Relaxed structures from a DFT study of N2 adsorbed on Rh(111) precovered with 1.3 hfac per nm²

They can include metastable forms and reference structures, such as a clean host or a free molecule. Learned potentials proposed many of the starting structures, and made any amorphous part.

A slab (C10F12H2N2O4Rh100), relaxed in rev-vdW-DF2 with the first 50 atoms held:
130
Lattice="13.4753 0 0 -6.7377 11.67 0 0 0 25" pbc="T T F"
Rh 0 1.556 6
Rh 2.695 1.556 6
Rh 5.39 1.556 6
Rh 8.085 1.556 6
Rh 10.78 1.556 6
Rh -1.347 3.89 6
Rh 1.348 3.89 6
Rh 4.043 3.89 6
Rh 6.738 3.89 6
Rh 9.433 3.89 6
Rh -2.695 6.224 6
Rh 0 6.224 6
Rh 2.695 6.224 6
Rh 5.39 6.224 6
Rh 8.085 6.224 6
Rh -4.043 8.558 6
Rh -1.347 8.558 6
Rh 1.348 8.558 6
Rh 4.043 8.558 6
Rh 6.738 8.558 6
Rh -5.39 10.892 6
Rh -2.695 10.892 6
Rh 0 10.892 6
Rh 2.695 10.892 6
Rh 5.39 10.892 6
Rh 1.348 0.778 8.2
Rh 4.043 0.778 8.2
Rh 6.738 0.778 8.2
Rh 9.433 0.778 8.2
Rh 12.128 0.778 8.2
Rh 0 3.112 8.2
Rh 2.695 3.112 8.2
Rh 5.39 3.112 8.2
Rh 8.085 3.112 8.2
Rh 10.78 3.112 8.2
Rh -1.347 5.446 8.2
Rh 1.348 5.446 8.2
Rh 4.043 5.446 8.2
Rh 6.738 5.446 8.2
Rh 9.433 5.446 8.2
Rh -2.695 7.78 8.2
Rh 0 7.78 8.2
Rh 2.695 7.78 8.2
Rh 5.39 7.78 8.2
Rh 8.085 7.78 8.2
Rh -4.043 10.114 8.2
Rh -1.347 10.114 8.2
Rh 1.348 10.114 8.2
Rh 4.043 10.114 8.2
Rh 6.738 10.114 8.2
Rh 1.341 2.328 10.346
Rh 1.346 7.008 10.339
Rh 4.045 7.002 10.345
Rh 8.09 0.001 10.356
Rh 10.779 0.001 10.376
Rh -1.348 2.338 10.363
Rh 4.039 2.332 10.353
Rh 6.749 2.332 10.352
Rh 9.465 2.323 10.395
Rh 2.667 4.649 10.393
Rh -2.682 4.68 10.425
Rh -0.005 4.685 10.379
Rh 5.39 4.667 10.351
Rh 8.101 4.666 10.359
Rh -4.035 6.998 10.372
Rh -1.357 7.006 10.358
Rh 6.743 7.012 10.374
Rh -2.718 9.322 10.371
Rh -0.009 9.34 10.35
Rh 2.671 9.326 10.397
Rh 5.39 9.347 10.392
Rh 8.084 9.322 10.408
Rh -4.054 11.661 10.357
Rh -1.352 11.664 10.352
Rh 6.719 11.653 10.368
Rh 0.049 1.537 12.545
Rh 2.729 1.556 12.518
Rh 5.399 1.562 12.522
Rh 8.079 1.566 12.532
Rh 4.045 3.881 12.522
Rh 6.73 3.874 12.518
Rh 9.428 3.883 12.531
Rh -1.335 3.953 12.544
Rh 0.068 6.239 12.514
Rh 2.739 6.214 12.511
Rh 5.384 6.198 12.514
Rh 8.064 6.182 12.51
Rh 4.029 8.535 12.512
Rh -1.347 8.617 12.548
Rh -5.368 10.919 12.517
Rh -2.686 10.912 12.521
Rh 0 10.93 12.518
Rh 2.659 10.883 12.524
Rh 1.345 3.882 12.594
Rh 1.346 8.545 12.598
Rh -4.031 8.568 12.584
Rh 5.388 10.905 12.564
Rh -2.69 6.241 12.741
Rh 6.721 8.543 12.668
Rh 10.796 1.563 12.758
O 0.386 7.465 14.243
O -0.081 3.615 14.256
C -0.279 2.248 14.464
C -0.905 7.954 14.46
O -3.952 8.107 14.567
N 6.631 8.601 14.614
O 5.091 11.178 14.559
C 11.742 1.954 14.669
C -1.868 6.822 14.654
C 11.177 0.639 14.76
C -3.291 6.98 14.758
H -1.432 5.935 15.131
H 11.187 2.755 15.172
F 8.135 5.874 15.333
F 2.506 11.038 15.343
F 1.939 2.192 15.377
F 0.097 9.924 15.384
C 0.668 1.754 15.573
C -0.88 9.006 15.583
F 0.71 0.411 15.674
C 9.967 0.462 15.688
F 9.133 1.529 15.689
F 9.986 4.771 15.721
C 9.438 6.013 15.69
N 6.57 8.664 15.724
F -2.043 9.671 15.713
F 0.262 2.242 16.773
F -0.621 8.399 16.77
F 9.457 6.496 16.95
F 10.396 0.278 16.956

A slab (C10F12H2N2O4Rh100), relaxed in rev-vdW-DF2 with the first 50 atoms held:
130
Lattice="13.4753 0 0 -6.7377 11.67 0 0 0 25" pbc="T T F"
Rh 0 1.556 6
Rh 2.695 1.556 6
Rh 5.39 1.556 6
Rh 8.085 1.556 6
Rh 10.78 1.556 6
Rh -1.347 3.89 6
Rh 1.348 3.89 6
Rh 4.043 3.89 6
Rh 6.738 3.89 6
Rh 9.433 3.89 6
Rh -2.695 6.224 6
Rh 0 6.224 6
Rh 2.695 6.224 6
Rh 5.39 6.224 6
Rh 8.085 6.224 6
Rh -4.043 8.558 6
Rh -1.347 8.558 6
Rh 1.348 8.558 6
Rh 4.043 8.558 6
Rh 6.738 8.558 6
Rh -5.39 10.892 6
Rh -2.695 10.892 6
Rh 0 10.892 6
Rh 2.695 10.892 6
Rh 5.39 10.892 6
Rh 1.348 0.778 8.2
Rh 4.043 0.778 8.2
Rh 6.738 0.778 8.2
Rh 9.433 0.778 8.2
Rh 12.128 0.778 8.2
Rh 0 3.112 8.2
Rh 2.695 3.112 8.2
Rh 5.39 3.112 8.2
Rh 8.085 3.112 8.2
Rh 10.78 3.112 8.2
Rh -1.347 5.446 8.2
Rh 1.348 5.446 8.2
Rh 4.043 5.446 8.2
Rh 6.738 5.446 8.2
Rh 9.433 5.446 8.2
Rh -2.695 7.78 8.2
Rh 0 7.78 8.2
Rh 2.695 7.78 8.2
Rh 5.39 7.78 8.2
Rh 8.085 7.78 8.2
Rh -4.043 10.114 8.2
Rh -1.347 10.114 8.2
Rh 1.348 10.114 8.2
Rh 4.043 10.114 8.2
Rh 6.738 10.114 8.2
Rh 4.043 2.33 10.344
Rh 2.687 4.668 10.35
Rh 5.392 4.672 10.345
Rh 1.341 6.996 10.349
Rh -0.007 9.331 10.346
Rh 8.083 0.003 10.35
Rh 10.787 0.006 10.368
Rh -1.349 2.336 10.408
Rh 1.357 2.317 10.388
Rh 6.712 2.321 10.394
Rh 9.445 2.331 10.377
Rh -2.693 4.67 10.371
Rh -0.021 4.653 10.37
Rh 8.094 4.668 10.353
Rh -4.017 7 10.422
Rh -1.351 6.995 10.362
Rh 4.038 7.007 10.351
Rh 6.751 7.01 10.355
Rh -5.378 9.338 10.376
Rh -2.702 9.31 10.399
Rh 2.665 9.326 10.393
Rh 5.389 9.341 10.353
Rh -6.716 11.656 10.389
Rh -4.042 11.659 10.361
Rh -1.353 11.663 10.353
Rh 0.024 1.555 12.518
Rh 2.698 1.646 12.55
Rh 8.059 1.567 12.518
Rh 1.357 3.914 12.518
Rh 6.728 3.915 12.52
Rh 9.391 3.896 12.514
Rh 4.052 3.952 12.508
Rh 0.044 6.211 12.548
Rh 2.72 6.233 12.513
Rh 5.396 6.239 12.518
Rh 8.063 6.218 12.526
Rh -1.329 8.632 12.534
Rh 4.028 8.56 12.52
Rh 6.702 8.552 12.517
Rh -2.666 10.901 12.549
Rh 0.029 10.94 12.509
Rh 2.693 10.892 12.517
Rh 5.388 10.876 12.517
Rh 5.366 1.588 12.598
Rh -1.338 3.898 12.582
Rh -4.04 8.567 12.572
Rh 1.33 8.573 12.602
Rh 10.77 1.534 12.682
Rh -2.677 6.223 12.744
Rh -5.378 10.91 12.765
O 3.941 1.312 14.241
O -0.083 8.294 14.243
C -0.297 6.933 14.464
C -2.993 11.615 14.471
N 10.787 1.43 14.622
O -1.642 4.204 14.567
O -4.326 8.872 14.563
C -1.757 6.648 14.659
C -4.448 11.316 14.678
C -2.313 5.329 14.755
C -5.002 9.993 14.757
H -2.329 7.459 15.128
H 1.729 0.445 15.179
F 9.205 4.052 15.292
F 6.53 8.706 15.311
F -0.75 11.45 15.325
F 1.915 6.888 15.389
C 0.645 6.445 15.581
C -2.052 11.171 15.605
N 10.814 1.355 15.734
F 0.695 5.103 15.687
C 9.942 5.137 15.67
F 9.116 6.201 15.695
C 7.259 9.794 15.675
F 6.424 10.861 15.694
F -2.14 9.857 15.879
F 4.376 0.175 16.742
F 0.229 6.934 16.776
F 10.362 4.906 16.933
F 7.682 9.585 16.94

A slab (C10F12H2N2O4Rh100), relaxed in rev-vdW-DF2 with the first 50 atoms held:
130
Lattice="13.4753 0 0 -6.7377 11.67 0 0 0 25" pbc="T T F"
Rh 0 1.556 6
Rh 2.695 1.556 6
Rh 5.39 1.556 6
Rh 8.085 1.556 6
Rh 10.78 1.556 6
Rh -1.347 3.89 6
Rh 1.348 3.89 6
Rh 4.043 3.89 6
Rh 6.738 3.89 6
Rh 9.433 3.89 6
Rh -2.695 6.224 6
Rh 0 6.224 6
Rh 2.695 6.224 6
Rh 5.39 6.224 6
Rh 8.085 6.224 6
Rh -4.043 8.558 6
Rh -1.347 8.558 6
Rh 1.348 8.558 6
Rh 4.043 8.558 6
Rh 6.738 8.558 6
Rh -5.39 10.892 6
Rh -2.695 10.892 6
Rh 0 10.892 6
Rh 2.695 10.892 6
Rh 5.39 10.892 6
Rh 1.348 0.778 8.2
Rh 4.043 0.778 8.2
Rh 6.738 0.778 8.2
Rh 9.433 0.778 8.2
Rh 12.128 0.778 8.2
Rh 0 3.112 8.2
Rh 2.695 3.112 8.2
Rh 5.39 3.112 8.2
Rh 8.085 3.112 8.2
Rh 10.78 3.112 8.2
Rh -1.347 5.446 8.2
Rh 1.348 5.446 8.2
Rh 4.043 5.446 8.2
Rh 6.738 5.446 8.2
Rh 9.433 5.446 8.2
Rh -2.695 7.78 8.2
Rh 0 7.78 8.2
Rh 2.695 7.78 8.2
Rh 5.39 7.78 8.2
Rh 8.085 7.78 8.2
Rh -4.043 10.114 8.2
Rh -1.347 10.114 8.2
Rh 1.348 10.114 8.2
Rh 4.043 10.114 8.2
Rh 6.738 10.114 8.2
Rh 0.003 0.007 10.35
Rh 8.081 0.002 10.348
Rh 5.382 4.661 10.347
Rh 2.697 9.335 10.342
Rh 2.696 0.006 10.37
Rh 10.782 0.015 10.363
Rh -1.348 2.336 10.384
Rh 1.367 2.332 10.425
Rh 4.038 2.328 10.362
Rh 6.736 2.328 10.35
Rh 9.441 2.334 10.373
Rh 2.687 4.641 10.399
Rh 8.056 4.65 10.396
Rh -2.695 4.667 10.354
Rh 0.008 4.665 10.378
Rh -4.035 7.002 10.352
Rh -1.324 6.985 10.391
Rh 1.347 6.99 10.36
Rh 4.036 6.994 10.352
Rh 6.733 7.001 10.351
Rh -5.392 9.34 10.351
Rh -2.687 9.345 10.385
Rh 0.015 9.32 10.386
Rh 5.36 9.327 10.393
Rh -1.367 11.658 10.367
Rh -0.001 1.546 12.523
Rh 5.43 1.539 12.546
Rh 8.089 1.561 12.508
Rh -1.377 3.91 12.518
Rh 9.412 3.917 12.518
Rh 4.06 3.96 12.538
Rh -2.708 6.237 12.528
Rh 2.724 6.233 12.547
Rh 8.095 6.246 12.524
Rh 5.423 6.272 12.509
Rh -4.055 8.544 12.52
Rh -1.344 8.558 12.521
Rh 1.351 8.645 12.547
Rh 6.733 8.565 12.52
Rh -5.417 10.876 12.514
Rh 0.002 10.91 12.517
Rh 2.689 10.934 12.499
Rh 5.396 10.895 12.511
Rh 1.351 3.9 12.579
Rh 6.716 3.906 12.602
Rh 4.022 8.584 12.594
Rh -2.692 10.88 12.584
Rh 2.713 1.546 12.743
Rh 10.785 1.568 12.697
Rh 0.01 6.25 12.764
O 5.293 3.609 14.247
O 2.61 8.315 14.241
C 5.083 2.247 14.466
C 2.408 6.949 14.469
N 10.737 1.471 14.631
O 1.03 4.21 14.568
O -3.002 11.175 14.568
C 3.625 1.953 14.663
C 0.952 6.66 14.673
C 3.069 0.631 14.754
C 0.38 5.347 14.762
H 3.05 2.76 15.135
H 0.398 7.468 15.168
F -1.595 4.119 15.337
F 4.649 6.759 15.321
F -5.603 11 15.308
F 7.303 2.199 15.379
F 0.989 1.489 15.639
C 6.031 1.758 15.578
C 3.345 6.493 15.601
C 1.84 0.441 15.66
F 6.08 0.417 15.684
N 10.704 1.39 15.743
C -0.828 5.184 15.695
F -1.631 6.272 15.726
F 3.243 5.178 15.87
F 3.042 7.165 16.74
F 5.625 2.249 16.775
F 2.247 0.266 16.936
F -0.396 4.955 16.954

A slab (C10F12H2N2O4Rh100), relaxed in rev-vdW-DF2 with the first 50 atoms held:
130
Lattice="13.4753 0 0 -6.7377 11.67 0 0 0 25" pbc="T T F"
Rh 0 1.556 6
Rh 2.695 1.556 6
Rh 5.39 1.556 6
Rh 8.085 1.556 6
Rh 10.78 1.556 6
Rh -1.347 3.89 6
Rh 1.348 3.89 6
Rh 4.043 3.89 6
Rh 6.738 3.89 6
Rh 9.433 3.89 6
Rh -2.695 6.224 6
Rh 0 6.224 6
Rh 2.695 6.224 6
Rh 5.39 6.224 6
Rh 8.085 6.224 6
Rh -4.043 8.558 6
Rh -1.347 8.558 6
Rh 1.348 8.558 6
Rh 4.043 8.558 6
Rh 6.738 8.558 6
Rh -5.39 10.892 6
Rh -2.695 10.892 6
Rh 0 10.892 6
Rh 2.695 10.892 6
Rh 5.39 10.892 6
Rh 1.348 0.778 8.2
Rh 4.043 0.778 8.2
Rh 6.738 0.778 8.2
Rh 9.433 0.778 8.2
Rh 12.128 0.778 8.2
Rh 0 3.112 8.2
Rh 2.695 3.112 8.2
Rh 5.39 3.112 8.2
Rh 8.085 3.112 8.2
Rh 10.78 3.112 8.2
Rh -1.347 5.446 8.2
Rh 1.348 5.446 8.2
Rh 4.043 5.446 8.2
Rh 6.738 5.446 8.2
Rh 9.433 5.446 8.2
Rh -2.695 7.78 8.2
Rh 0 7.78 8.2
Rh 2.695 7.78 8.2
Rh 5.39 7.78 8.2
Rh 8.085 7.78 8.2
Rh -4.043 10.114 8.2
Rh -1.347 10.114 8.2
Rh 1.348 10.114 8.2
Rh 4.043 10.114 8.2
Rh 6.738 10.114 8.2
Rh 4.041 2.335 10.346
Rh 5.387 4.673 10.349
Rh 8.089 4.667 10.348
Rh -0.006 9.331 10.347
Rh 8.083 0.002 10.355
Rh 10.789 0.01 10.373
Rh -1.341 2.323 10.379
Rh 1.362 2.331 10.409
Rh 6.713 2.321 10.395
Rh 9.442 2.324 10.374
Rh 0.021 4.65 10.368
Rh -2.688 4.668 10.352
Rh 2.693 4.675 10.371
Rh -4.039 7.021 10.385
Rh -1.345 6.995 10.353
Rh 1.349 6.993 10.359
Rh 4.015 6.992 10.392
Rh 6.734 7.01 10.353
Rh -5.381 9.342 10.372
Rh -2.687 9.31 10.411
Rh 2.679 9.327 10.385
Rh 5.384 9.337 10.355
Rh -6.71 11.656 10.389
Rh -4.041 11.661 10.359
Rh -1.351 11.662 10.35
Rh 0.006 1.549 12.518
Rh 2.704 1.624 12.536
Rh 8.068 1.57 12.52
Rh -1.36 3.906 12.518
Rh 4.079 3.939 12.501
Rh 6.75 3.914 12.517
Rh 9.423 3.909 12.516
Rh -2.714 6.204 12.518
Rh -0.038 6.203 12.545
Rh 5.404 6.242 12.52
Rh 8.071 6.214 12.521
Rh 1.352 8.637 12.544
Rh 4.04 8.574 12.524
Rh 6.712 8.552 12.515
Rh -2.657 10.887 12.544
Rh 0.023 10.94 12.51
Rh 2.706 10.908 12.52
Rh 5.39 10.886 12.521
Rh 5.374 1.578 12.597
Rh 1.33 3.901 12.584
Rh -4.03 8.549 12.585
Rh -1.31 8.563 12.585
Rh 10.777 1.565 12.702
Rh 2.68 6.247 12.751
Rh -5.375 10.901 12.753
O 3.947 1.287 14.235
O 0.104 8.284 14.242
C 0.299 6.919 14.46
C -2.991 11.594 14.466
N 10.819 1.588 14.636
O 1.688 4.178 14.566
O -4.361 8.851 14.566
C 1.754 6.628 14.674
C -4.447 11.301 14.671
C 2.329 5.316 14.763
C -5.014 9.984 14.759
H 1.735 0.438 15.165
H 2.305 7.435 15.172
F 4.321 4.093 15.285
F -1.934 6.837 15.336
F 6.499 8.726 15.323
F -0.75 11.442 15.321
C -0.659 6.434 15.564
C -2.049 11.13 15.591
F -0.671 5.091 15.694
C 3.561 5.151 15.668
F 4.358 6.246 15.689
C 7.241 9.808 15.678
F 6.417 10.885 15.683
N 10.854 1.606 15.751
F -2.115 9.81 15.82
F 4.366 0.097 16.746
F -0.284 6.956 16.759
F 3.158 4.915 16.935
F 7.657 9.608 16.946

A slab (C10F12H2O4Rh100), relaxed in rev-vdW-DF2 with the first 50 atoms held:
128
Lattice="13.4753 0 0 -6.7377 11.67 0 0 0 25" pbc="T T F"
Rh 0 1.556 6
Rh 2.695 1.556 6
Rh 5.39 1.556 6
Rh 8.085 1.556 6
Rh 10.78 1.556 6
Rh -1.347 3.89 6
Rh 1.348 3.89 6
Rh 4.043 3.89 6
Rh 6.738 3.89 6
Rh 9.433 3.89 6
Rh -2.695 6.224 6
Rh 0 6.224 6
Rh 2.695 6.224 6
Rh 5.39 6.224 6
Rh 8.085 6.224 6
Rh -4.043 8.558 6
Rh -1.347 8.558 6
Rh 1.348 8.558 6
Rh 4.043 8.558 6
Rh 6.738 8.558 6
Rh -5.39 10.892 6
Rh -2.695 10.892 6
Rh 0 10.892 6
Rh 2.695 10.892 6
Rh 5.39 10.892 6
Rh 1.348 0.778 8.2
Rh 4.043 0.778 8.2
Rh 6.738 0.778 8.2
Rh 9.433 0.778 8.2
Rh 12.128 0.778 8.2
Rh 0 3.112 8.2
Rh 2.695 3.112 8.2
Rh 5.39 3.112 8.2
Rh 8.085 3.112 8.2
Rh 10.78 3.112 8.2
Rh -1.347 5.446 8.2
Rh 1.348 5.446 8.2
Rh 4.043 5.446 8.2
Rh 6.738 5.446 8.2
Rh 9.433 5.446 8.2
Rh -2.695 7.78 8.2
Rh 0 7.78 8.2
Rh 2.695 7.78 8.2
Rh 5.39 7.78 8.2
Rh 8.085 7.78 8.2
Rh -4.043 10.114 8.2
Rh -1.347 10.114 8.2
Rh 1.348 10.114 8.2
Rh 4.043 10.114 8.2
Rh 6.738 10.114 8.2
Rh 4.043 2.33 10.346
Rh 5.391 4.673 10.347
Rh -0.008 9.33 10.348
Rh 8.08 0 10.353
Rh 10.788 0.001 10.354
Rh -1.339 2.343 10.386
Rh 1.362 2.318 10.389
Rh 6.708 2.322 10.395
Rh 9.432 2.338 10.354
Rh -2.693 4.674 10.371
Rh -0.019 4.655 10.368
Rh 2.688 4.669 10.352
Rh 8.09 4.673 10.352
Rh -4.017 7 10.424
Rh -1.351 6.995 10.363
Rh 1.342 6.996 10.351
Rh 4.039 7.008 10.354
Rh 6.751 7.011 10.358
Rh -5.378 9.337 10.377
Rh -2.702 9.31 10.4
Rh 2.663 9.323 10.395
Rh 5.39 9.338 10.356
Rh -6.713 11.653 10.393
Rh -4.042 11.659 10.362
Rh -1.354 11.662 10.354
Rh 10.768 1.541 12.522
Rh 0.005 1.553 12.523
Rh 8.08 1.565 12.522
Rh 1.355 3.911 12.518
Rh 4.053 3.95 12.509
Rh 6.732 3.912 12.52
Rh 9.401 3.876 12.517
Rh 0.043 6.207 12.547
Rh 2.72 6.234 12.516
Rh 5.397 6.239 12.52
Rh 8.065 6.216 12.528
Rh -1.329 8.628 12.538
Rh 4.028 8.567 12.522
Rh 6.7 8.555 12.521
Rh 0.033 10.94 12.51
Rh 2.706 10.913 12.526
Rh 5.377 10.899 12.528
Rh 2.698 1.644 12.551
Rh 5.368 1.586 12.598
Rh -1.343 3.878 12.582
Rh -4.04 8.564 12.574
Rh 1.33 8.572 12.603
Rh -2.666 10.9 12.551
Rh -2.677 6.212 12.743
Rh -5.381 10.91 12.764
O 3.939 1.308 14.244
O -0.097 8.277 14.248
C -0.306 6.916 14.467
C -2.996 11.612 14.474
O -1.643 4.173 14.566
O -4.332 8.868 14.563
C -1.764 6.619 14.663
C -4.451 11.312 14.679
C -2.314 5.296 14.755
C -5.006 9.991 14.757
H -2.34 7.425 15.137
H 1.725 0.441 15.179
F 9.224 3.993 15.289
F 6.521 8.706 15.299
F -0.753 11.438 15.323
F 1.908 6.878 15.39
C 0.641 6.426 15.58
C -2.054 11.163 15.606
F 0.699 5.084 15.677
C 9.934 5.096 15.66
F 9.089 6.147 15.658
C 7.251 9.792 15.672
F 6.419 10.86 15.693
F -2.147 9.849 15.879
F 4.377 0.167 16.744
F 0.224 6.905 16.779
F 10.343 4.895 16.931
F 7.67 9.574 16.937
